BrClF4K6 (C2/m)
functional: HSE06
remark: doubtful: it includes the strain energy of another functional's geometry
energy of mixing from K3F2Br and K3F2Cl in the Immm structure: 1.574 meV/atom